trigonal SnPb7Li8K8F48 (P312, No. 149); PBE0; density 3.94 g/cm³; energy above competing phases 0 meV/atom
Tl2Cu2SnTe4 (Ibam), (001) surface; r²SCAN+rVV10; surface energy 0.43 J/m²
MgPtIn4 (I4/mcm); r²SCAN+rVV10; volume 21.8 Å³ per atom
La6Au2N (P21/c), (11-2) surface; r2SCAN; surface energy 0.77 J/m²
TlThF5 (P21/c); r2SCAN; formation energy -3.77 eV per atom
cubic GaMo26 (Im-3m, No. 229), spin polarization neglected; r2SCAN; formation energy -0.01 eV per atom
Zr3Al (Pm-3m), (110) surface; r2SCAN; work function 3.86 eV
wurtzite InN (P63mc), no spin; r²SCAN+rVV10; formation energy -0.15 eV per atom; vs expt.: InN (P63mc): formation enthalpy = -4.8 kcal/mol (298 K)
rhombohedral Fe9Zr2Th (R-3m, No. 166); r2SCAN; magnetic moment 1.51 μB per atom
A15 V3Pd (Pm-3n), (110) surface; r2SCAN; surface energy 2.58 J/m²
tetragonal Rb2TeCl4 (I4/mmm, No. 139); HSE06; theoretical least direct gap 3.18 eV; theoretical band gap with spin-orbit coupling 3.09 eV
trigonal CaLi2O2 (P-3m1, No. 164); HSE06; theoretical band gap 6.38 eV
rhombohedral Sc8CN3(0001) (R-3m, No. 166); r²SCAN+rVV10; work function 4.48 eV
6H-Ru2NiBa3O9; r2SCAN; bulk modulus 122 GPa
Mo7Cr (R-3m); r2SCAN; formation energy 0.06 eV per atom
orthorhombic Ni5CaAs2 (Immm, No. 71); r2SCAN (remark: the magnetic order is undecided); largest atomic moment 0.24 μB; magnetisation 0.09 T; size of the spin polarisation at Fermi level 11 %; lead of parallel spins over the best other order 2 meV per magnetic atom
tetragonal GaRbTe2 (I4/mcm, No. 140), neutral gallium vacancy (V_Ga); r²SCAN+rVV10; change of the net moment by a vacancy 1 μB
rhombohedral TiMn7Li16Te8O48 (R3, No. 146); r²SCAN+U; largest atomic moment 2.63 μB; magnetisation 0.32 T; lead of parallel spins over the best other order 2 meV per magnetic atom
hexagonal Bi (P6/mmm, No. 191); r2SCAN; magnetic moment 0.00 μB per atom
Mn3Co4Ge (I4/mmm); r2SCAN; magnetic moment 1.94 μB per atom
monoclinic ordered In0.25Ga0.75N (Cm, No. 8), ruthenium incorporated on the gallium sublattice (Ru_Ga); the study of a defect (r²SCAN, against HSE06's band edges, with one trapped carrier's self-interaction removed); defect's formation energy in mid-gap, under the growth that favours it 3.14 eV; defect's formation energy in mid-gap on its cheapest site, under the growth that favours it 3.14 eV
rhombohedral W5Nb3 (R-3m, No. 166); r2SCAN; density 15.05 g/cm³; energy above competing phases -2 meV/atom; cohesive energy 7.45 eV/atom; states at Fermi level 0.46 per eV per atom
tetragonal Ni2SrSb2 (I4/mmm, No. 139); r2SCAN; density 7.00 g/cm³; energy above competing phases 13 meV/atom; cohesive energy 3.78 eV/atom; states at Fermi level 0.47 per eV per atom
hexagonal W17Zn18AgN36 (P-6m2, No. 187); r2SCAN (remark: the magnetic order is undecided); largest atomic moment 0.10 μB; magnetisation 0.02 T
hexagonal RuZrAs (P-62m, No. 189); r²SCAN+rVV10; formation energy -0.96 eV per atom
monoclinic Zr4Lu3N8 (C2/m, No. 12), neutral nitrogen vacancy (V_N); r2SCAN; change of the net moment by a vacancy 1 μB
Sc3Ir2Ge3 (Cmcm), (001) surface; RPA, on RPBE's structures; adsorption energy of CO in the RPA -1.11 eV
rhombohedral PbAgBr3 (R3c, No. 161); r²SCAN+rVV10; formation energy -0.77 eV per atom
orthorhombic IrSnSe (Pbca, No. 61); r2SCAN; volume 20.1 Å³ per atom
cubic Laves phase Ni2Zr(100), spin polarization neglected; r2SCAN; work function 3.89 eV
Ca7MgGe16O40 (Cm); r²SCANh; theoretical band gap 4.69 eV
orthorhombic CuLaSrS3 (Cmcm, No. 63); r2SCAN; formation energy -1.95 eV per atom